DFT results

| compound | symmetry | method | result |
|---|---|---|---|
| La3PtNTe | No. 11 | r2SCAN+rVV10 | first-neighbor distance r(La–N) 2.23 Å; first-neighbor distance r(La–Pt) 2.87 Å; first-neighbor distance r(La–Te) 3.36 Å |
| Sr2CuAu4Zn3 | No. 115 | DFT (r2SCAN) | first-neighbor distance r(Au–Zn) 2.54 Å; first-neighbor distance r(Cu–Au) 2.60 Å; first-neighbor distance r(Sr–Cu) 3.38 Å |
| AgPb2US5 | No. 36 | r2SCAN+rVV10 | first-neighbor distance r(Ag–S) 2.46 Å; first-neighbor distance r(U–S) 2.59 Å; first-neighbor distance r(Pb–S) 2.77 Å |
| PdRuF5 | P-1 | DFT (r2SCAN) | first-neighbor distance r(Ru–F) 1.94 Å; first-neighbor distance r(Pd–F) 2.15 Å |
| TiAs2O7 | P21/c | DFT (r2SCAN) | first-neighbor distance r(As–O) 1.66 Å; first-neighbor distance r(Ti–O) 1.92 Å |
| BaPd2Bi | Pmmn | r2SCAN+rVV10 | first-neighbor distance r(Pd–Bi) 2.78 Å; first-neighbor distance r(Ba–Pd) 3.10 Å |
| Rb2TcBr4Cl2 | No. 139 | r2SCAN+rVV10 | first-neighbor distance r(Tc–Cl) 2.36 Å; first-neighbor distance r(Tc–Br) 2.52 Å; first-neighbor distance r(Rb–Br) 3.61 Å |
| RbBiCl14 | No. 1 | r2SCAN+rVV10 | first-neighbor distance r(Cl–Cl) 2.02 Å; first-neighbor distance r(Bi–Cl) 2.51 Å; first-neighbor distance r(Rb–Cl) 3.31 Å |
| Sr2MgZrS5 | No. 36 | DFT (r2SCAN) | first-neighbor distance r(Mg–S) 2.37 Å; first-neighbor distance r(Zr–S) 2.50 Å; first-neighbor distance r(Sr–S) 2.92 Å |
| Sc6Mn2Sn | No. 71 | DFT (r2SCAN) | first-neighbor distance r(Mn–Mn) 2.27 Å; first-neighbor distance r(Sc–Mn) 2.67 Å; first-neighbor distance r(Sc–Sn) 3.01 Å |
| MnGa2Br6 | C2/c | r2SCAN+U+rVV10 | first-neighbor distance r(Ga–Br) 2.32 Å; first-neighbor distance r(Mn–Br) 2.56 Å |
| Fe5SiB2 | I4/mcm | DFT (r2SCAN) | first-neighbor distance r(B–B) 1.84 Å; first-neighbor distance r(Fe–B) 2.15 Å; first-neighbor distance r(Fe–Si) 2.36 Å |
| V4CrGa4 | No. 139 | DFT (r2SCAN) | first-neighbor distance r(V–V) 2.59 Å; first-neighbor distance r(Ga–Ga) 2.61 Å; first-neighbor distance r(Cr–Ga) 2.65 Å |
| La2PdCu3P4 | No. 115 | DFT (r2SCAN) | first-neighbor distance r(Cu–P) 2.34 Å; first-neighbor distance r(Pd–P) 2.49 Å; first-neighbor distance r(La–P) 3.16 Å |
| Nb2MnCo3 | R-3m | DFT (r2SCAN) | first-neighbor distance r(Mn–Co) 2.39 Å; first-neighbor distance r(Nb–Co) 2.79 Å |
| FeInGaF6 | No. 5 | r2SCAN+U | first-neighbor distance r(Ga–F) 1.89 Å; first-neighbor distance r(Fe–F) 2.07 Å; first-neighbor distance r(In–F) 2.74 Å |
| Mn5(HAsO4)2(AsO4)2·10H2O | P-1 | r2SCAN+U | first-neighbor distance r(H–O) 0.97 Å; first-neighbor distance r(As–O) 1.67 Å; first-neighbor distance r(Mn–O) 2.12 Å |
| Y2Cu3Si | No. 69 | DFT (r2SCAN) | first-neighbor distance r(Cu–Si) 2.35 Å; first-neighbor distance r(Y–Cu) 3.00 Å |
| NaDyO2 | No. 141 | DFT (r2SCAN) | first-neighbor distance r(Dy–O) 2.28 Å; first-neighbor distance r(Na–O) 2.31 Å |
| La5RhAu2 | No. 55 | DFT (r2SCAN) | first-neighbor distance r(La–Rh) 2.84 Å; first-neighbor distance r(La–Au) 3.11 Å |
| KReOBr4 | No. 12 | r2SCAN+rVV10 | first-neighbor distance r(Re–O) 1.88 Å; first-neighbor distance r(Re–Br) 2.50 Å; first-neighbor distance r(K–Br) 3.26 Å |
| V6SnSb | No. 200 | DFT (r2SCAN) | first-neighbor distance r(V–V) 2.43 Å; first-neighbor distance r(V–Sb) 2.74 Å; first-neighbor distance r(V–Sn) 2.76 Å |
| BaCo(SeO4)2 | No. 148 | r2SCAN+U | first-neighbor distance r(Se–O) 1.65 Å; first-neighbor distance r(Co–O) 2.10 Å; first-neighbor distance r(Ba–O) 2.94 Å |
| Li2PbNpCl8 | No. 2 | r2SCAN+rVV10 | first-neighbor distance r(Li–Cl) 2.32 Å; first-neighbor distance r(Np–Cl) 2.58 Å; first-neighbor distance r(Pb–Cl) 2.83 Å |